Calculated properties

With DFT (PBEsol), we obtain for antimony-site silicon in SSb3Te4Y8 (R-3m) (substitution level 1/6) a density of states within about 0.4 eV of the Fermi level of 0.403 states/eV per atom.
Calculations on a neutral vanadium vacancy (site 1 of 2) in C3Nb3TaV2 (P3m1) (periodic cell with 36 atoms) with hybrid DFT (HSE06) yield a density of states within about 0.4 eV of the Fermi level of 0.331 states/eV per atom.
With BEEF-vdW, we obtain for nickel-site rhodium in nickel aluminum oxide (NiAl2O4) (I4_1/amd) (substitution level 1/4) a density of states within about 0.4 eV of the Fermi level of 0.432 states/eV per atom, a spin polarisation near the Fermi level of -75.78 %, a net spin moment of the cell of 8.99 μB and a largest spin moment on one atom of 2.154 μB.
With DFT (PBEsol), we obtain for Rh2Ti (Pnma) a density of states within about 0.4 eV of the Fermi level of 0.605 states/eV per atom.
With r2SCAN+SOC, we obtain for Hf12In3Mg (P4/mmm) a density of states within about 0.4 eV of the Fermi level of 0.828 states/eV per atom.
With optB88-vdW, we obtain for CaCuLaPd (Pm) a density of states within about 0.4 eV of the Fermi level of 0.686 states/eV per atom.
With LAK, we obtain for CLaSi2Ta2 (P4/mmm) a density of states within about 0.4 eV of the Fermi level of 0.492 states/eV per atom.
With DFT-LDA, we obtain for CaLaNi4In2 (Pmm2) a density of states within about 0.4 eV of the Fermi level of 0.762 states/eV per atom.
Calculations on a neutral gold vacancy (site 4 of 5) in Ag3Au12Cu (P4/mmm) (periodic cell with 32 atoms) with SOGGA11 yield a density of states within about 0.4 eV of the Fermi level of 0.302 states/eV per atom.
With rev-vdW-DF2, we obtain for BrCl3O2Os2 (C2) (remark: doubtful) a density of states within about 0.4 eV of the Fermi level of 0.268 states/eV per atom.
Calculations on hafnium-site zirconium in Cu3HfTi (P4/nmm) (substitution level 1/8) with DFT (r2SCAN) yield a density of states within about 0.4 eV of the Fermi level of 0.458 states/eV per atom.
With hybrid DFT (HSE06), we obtain for neutral tungsten on the indium site (13-fold site) in In3Ti4W (P4/mmm) (periodic cell with 32 atoms) a density of states within about 0.4 eV of the Fermi level of 0.507 states/eV per atom.
With r2SCAN+SOC, we obtain for neutral zinc on the hafnium site (next to 3 Hf, 1 Sc and 12 Zn) in Hf3ScZn8 (P3m1) (periodic cell with 36 atoms) a density of states within about 0.4 eV of the Fermi level of 0.714 states/eV per atom.
Calculations on a neutral copper vacancy (site 4 of 7) in Cu14GeZn (Amm2) (periodic cell with 48 atoms) with HISS yield a density of states within about 0.4 eV of the Fermi level of 0.217 states/eV per atom.
Calculations on In2O5V (Cmcm) with MVS yield a density of states within about 0.4 eV of the Fermi level of 0.308 states/eV per atom, a spin polarisation near the Fermi level of 99.90 % and a largest spin moment on one atom of 0.986 μB.
Calculations on Al3Ir4Sn3 (P2/m) with HISS yield a density of states within about 0.4 eV of the Fermi level of 0.224 states/eV per atom.
With DFT (PBEsol), we obtain for lutetium-site titanium (8-fold site) in Lu5Sn3 (P6_3/mcm) (x_Ti = 10%) a density of states within about 0.4 eV of the Fermi level of 0.669 states/eV per atom and a spin polarisation near the Fermi level of 5.74 %.
Calculations on titanium-site ruthenium in Cu3Au-type Pt3Ti (substitution level 1/8) with DFT (r2SCAN) (remark: doubtful) yield a density of states within about 0.4 eV of the Fermi level of 0.535 states/eV per atom.
Calculations on beta1-Cu3Al (Fm-3m) with optB86b-vdW yield a density of states within about 0.4 eV of the Fermi level of 0.266 states/eV per atom.
With r2SCAN+SOC, we obtain for a neutral strontium vacancy in AuF4Sr (I4/mcm) (periodic cell with 24 atoms) a density of states within about 0.4 eV of the Fermi level of 0.456 states/eV per atom.
With vdW-DF2, we obtain for Al2Y3 (P4/mbm) a density of states within about 0.4 eV of the Fermi level of 1.258 states/eV per atom.
Calculations on germanium-site arsenic in GaGeV4 (P4/mmm) (substitution level 1/4) with hybrid DFT (HSE06) yield a density of states within about 0.4 eV of the Fermi level of 0.425 states/eV per atom.
With optPBE-vdW, we obtain for a neutral gold vacancy (site 5 of 5) in Au5In6Sb4 (P1) (periodic cell with 30 atoms) a density of states within about 0.4 eV of the Fermi level of 0.411 states/eV per atom.
Calculations on aluminum-site titanium (site 1 of 2) in D022 tantalum trialuminide (x_Ti = 3.7%) with r2SCAN+SOC yield a density of states within about 0.4 eV of the Fermi level of 0.219 states/eV per atom.
With DFT (r2SCAN), we obtain for nickel-site palladium (site 2 of 2) in Al4CuNi2 (C2/m) (x_Pd = 25%) a density of states within about 0.4 eV of the Fermi level of 0.292 states/eV per atom.
Calculations on nickel-site tungsten in fluorite-type nickel disilicide (substitution level 1/16) with DFT-LDA (remark: doubtful) yield a density of states within about 0.4 eV of the Fermi level of 0.319 states/eV per atom.
With hybrid DFT (HSE06), we obtain for zirconium-site niobium in Sc3Zr (P-6m2) (substitution level 1/9) a density of states within about 0.4 eV of the Fermi level of 1.248 states/eV per atom.
Calculations on a neutral native zirconium interstitial in zirconium (Zr) (Fm-3m) (periodic cell with 27 atoms) with HISS yield a density of states within about 0.4 eV of the Fermi level of 1.121 states/eV per atom.
With HSE12, we obtain for a neutral zirconium vacancy in Al2PdPtZr2 (P-6m2) (periodic cell with 36 atoms) a density of states within about 0.4 eV of the Fermi level of 0.473 states/eV per atom.
Calculations on Mg3In2Ga (Cmmm) with DFT-LDA yield a density of states within about 0.4 eV of the Fermi level of 0.371 states/eV per atom.
With DFT (r2SCAN), we obtain for a neutral Ir vacancy in V2Ru5Ir (Amm2) (32-atom cell) a density of states within about 0.4 eV of the Fermi level of 1.050 states/eV per atom.
Calculations on C3Ge4Si5 (P3m1) with DFT-LDA yield a density of states within about 0.4 eV of the Fermi level of 0.169 states/eV per atom.